DFT results

Task: estimate the LDA result for Pt3Au (space group P4/mmm, no. 123).
Answer: density of states N(E) averaged over approximately E_F ± 0.2 eV 1.532 states/eV per atom and mean magnitude of the group velocity on the Fermi surface 3.174 10⁵ m/s

Q: What does HSEsol give for TiCu2Si (space group P4/mmm, no. 123)?
A: The density of states N(E) averaged over approximately E_F ± 0.2 eV is 0.328 states/eV per atom and the mean magnitude of the group velocity on the Fermi surface is 5.445 10⁵ m/s.